Simulation summary

| crystal | space group | method | remark | result |
|---|---|---|---|---|
| KPb2Ta3O10 | P4/mmm, tetragonal | DFT-r2SCAN | or more | heaviest principal electron mass 50 m_e; effective hole mass mh* along the direction of largest mass 50 m_e |
| RhPS | P213, cubic | DFT-HSE06 | - | calculated minimum direct band gap 2.49 eV |
| ScAuAl | P-62c, hexagonal | DFT-r2SCAN | - | net spin moment 0.00 Bohr magnetons per atom |
| ZrCu2Zn | Fm-3m | DFT-r2SCAN | - | mass density 8.06 g/cc; formation energy ΔEcp relative to the most competing phases -19 meV per atom; atomisation energy per atom 3.99 eV/atom; DOS at EF 0.31 per eV per atom |
| RbTi2N3 | P-3m1, trigonal | DFT-PBEsol | - | electronic dielectric constant 11.14; wavenumber of the lowest optical phonon at the Γ point 84 cm-1; frequency of the highest optical mode at the Γ point (LO–TO splitting included) 659 cm-1; mean polar phonon frequency 183 cm-1 |
| Li2TeCl6 | P-31m, trigonal | r2SCAN+rVV10 | - | mass density 2.97 g/cc; formation energy ΔEcp relative to the most competing phases 48 meV per atom; atomisation energy per atom 2.86 eV/atom |
| Cs4K2(O2)3 | Immm, orthorhombic | DFT-r2SCAN | - | net spin moment 0.00 Bohr magnetons per atom |
| indium vanadate-V | - | LAK | - | calculated electronic band gap from the Lebeda–Aschebrock–Kümmel (LAK) meta-GGA 2.14 eV |